Calculations on the point defect V_I⁰ (next to 1 Ge and 2 Sr) in a sheet of SrGe2I6 (supercell of 27 atoms) with DFT-PBEsol yield a separation of the outermost nuclei along the surface normal of 3.720 Å, an average displacement of first-nearest-neighbor atoms away from the defect site of -0.116 Å and a maximum atomic displacement in the host lattice of 0.439 Å.
With N12, we obtain for the (100) surface of MnCoNi2 (space group I4/mmm) (3.5 Å film) a calculated band gap of 0.00 eV.
With SCAN+rVV10, we obtain for Sb substituting for Sn in Sn2Si3C2Ge3 (space group C2) (1 in 6) (remark: doubtful: it includes the strain energy of another functional's geometry) a substitution energy of 0.60 eV.
With PET-OMAD-S (machine-learned potential), we obtain for Au4Cu2Li2Zn (space group No. 12) a transverse wave speed cT in a polycrystalline solid of 1.642 km s⁻¹ and a ΘD (elastic) of 226.0 K.
With DFT (r2SCAN), we obtain for NiPd5C2 (space group No. 5) a formation energy per atom of 0.15 eV per atom.
Calculations on the (010) face of ordered CdS0.2Se0.2Te0.6 (space group No. 8) (8.9 Å slab) with Stillinger-Weber (force field) yield a surface energy per unit area of 0.65 J/m².
With hybrid DFT (HSE06), we obtain for the (100) face of Fe2CoPt (space group No. 119) (7.2 Å slab) (remark: doubtful: it includes the strain energy of another functional's geometry) a surface energy per unit area of 1.83 J/m².
With DFT (r2SCAN), we obtain for the point defect Re_Al in manganese aluminum (space group No. 221) (sublattice concentration 1/16) a substitution energy of 0.60 eV.
Calculations on the (110) face of Mg2NiAg (space group No. 225) (6.7 Å slab) with DFT (r2SCAN) yield a work function φ of 4.06 eV.
Calculations on ordered In0.25Al0.75As0.5Sb0.5 (space group No. 8) with N12 yield an average volume per atom of 26.7 A^3/atom.
Calculations on the (10-11) face of Co2AgSn4 (space group No. 166) (10.7 Å slab) with hybrid DFT (HSE06) yield a density of states within about 0.2 eV of the Fermi energy of 0.505 states/eV per atom.
In the lab, CdS (P63mc) shows a density of 4.82 g/cm³ (300 K). With DFT (r2SCAN), we obtain for cadmium sulphide (space group No. 136) a unit-cell parameter a of 7.128 Å, a c lattice constant of 4.197 Å, a mass per unit volume of 4.500 g/cm³, an average nearest-neighbor distance of 2.516 Å and a separation of the closest pair of atoms of 2.516 Å.
With DD-r2SCANH, we obtain for ZnInAlO4 (space group No. 63) a calculated largest gap near EF of 4.706 eV and a calculated gap between the highest occupied and lowest unoccupied levels of 4.706 eV.
With DFT-PBEsol, we obtain for the (110) face of Sc3CuO (space group No. 63) (9.4 Å slab) a work function φ of 3.13 eV.
With DFT (r2SCAN), we obtain for a neutral La vacancy (site 1 of 3) in La5As4Bi (space group R-3m) (40-atom cell) a density of states within about 0.4 eV of the Fermi energy of 0.440 states/eV per atom.
With DFT (r2SCAN), we obtain for the point defect In_Si in ordered ZrSiTe0.5Se0.5 (space group No. 99) (sublattice concentration 1/8) a substitution energy of 1.29 eV.
With MS2, we obtain for the point defect Ag_W in tungsten(VI) oxide (space group No. 221) (sublattice concentration 1/8) a calculated gap between the highest occupied and lowest unoccupied levels of 0.000 eV.
With PET-OMat-S (machine-learned potential), we obtain for the point defect W_Co in CsCl-type CoFe (sublattice concentration 1/16) a substitution energy of 0.99 eV.
With HSE12s, we obtain for the point defect In_Mg in MgYNiCu (space group No. 216) (sublattice concentration 1/8) a density of states within about 0.4 eV of the Fermi energy of 0.550 states/eV per atom.
Calculations on the (11-20) face of YGaN2 (space group No. 156) (3.5 Å slab) with hybrid DFT (HSE06) yield a calculated lowest direct bandgap of 2.547 eV.
Calculations on the (010) face of Ga3NAsSb (space group No. 44) (7.8 Å slab) with r2SCAN+SOC yield a work function φ of 3.94 eV.
With PET-MAD-S 1.6 (machine-learned potential), we obtain for Sc5SiSeS3 (space group Cm) a formation energy per atom of -1.84 eV per atom.
With optB88-vdW, we obtain for the point defect Vac_Rh⁰ (next to 2 Ga, 8 Rh and 2 V) in VRh6Ga (space group No. 123) (supercell of 32 atoms) a density of states within about 0.4 eV of the Fermi energy of 0.944 states/eV per atom.
With SCAN+rVV10, we obtain for Ag3Zn3Al2 (space group No. 12) a density of states within about 0.2 eV of the Fermi energy of 0.226 states/eV per atom.